| Compound | Space group | Method | Volume [Å3/atom] |
|---|---|---|---|
| Mg4PdGa | I422 | rMS-RPBEl | 20 |